2H-tungsten(IV) sulfide [P6₃/mmc], nitrogen replacing sulfur adjacent to nitrogen replacing sulfur (N(S)–N(S)), 2H polytype, at the measured lattice, charge 0, Cs symmetry, local vibrational mode: the 2nd highest of 8, shared by the defect's N and N by DFT (r2SCAN) -> fraction of the mode's kinetic energy on one of the two N atoms of the defect 0.52, fraction of the mode's kinetic energy on the other of the two defect N atoms 0.45, polar angle θ of the displacement relative to c (one N of the two in the defect) 71 degrees
ordered Hf₀.₅Zr₀.₅O₂ [P1̄], rhodium replacing zirconium (Rh(Zr)), ordered phase of the alloy by hybrid DFT (HSE06) (remark: this charge state isn't settled) -> nearest-neighbour distance d_NN of Rh (neighbour: O), charge -1 1.97 Å, Rh dopant offset from the lattice site at q = -1 0.29 Å, nearest-neighbour distance d_NN of Rh (neighbour: O), charge -2 2.00 Å, Rh dopant offset from the lattice site at q = -2 0.33 Å, nearest-neighbour distance d_NN of Rh (neighbour: O), charge -3 1.99 Å, Rh dopant offset from the lattice site at q = -3 0.91 Å
H-Si(111) surface with each top Si atom singly terminated, etch step (*Si)3Si• + IF5(g) → (*Si)3SiF + IF4(g) (the dangling bond taking F from IF5), 1.15 nm² supercell by HSE06-D3(BJ)//r²SCAN+rVV10 (remark: not checked against measurements; a state is metallic, and so sensitive to the k-mesh; its electronic state is in doubt) -> ΔE_rxn from isolated reactants to adsorbed products (before desorption) -2.14 eV, desorption energy of the gas-phase product 0.41 eV
diffusion of the interstitial C along the coincidence interface of tetragonal MoSi2(110) with Ru(0001), coincidence lattice with 7:19 surface cells, θ = 4.2°, ε(Ru) = 1.6%, 1.3% by DFT-PBEsol (remark: the same calculation in r2SCAN missed its lab check; an idealized interface) -> ΔE_seg (reference: same defect in bulk MoSi₂, negative = segregation favored) -3.45 eV